Calculated properties

CH₂CHCH* → CH₂CCH* + H* on Rh(100) was studied in rev-vdW-DF2 (remark: not checked against measurements), where its energy of reaction with all species adsorbed separately equals -0.34 eV.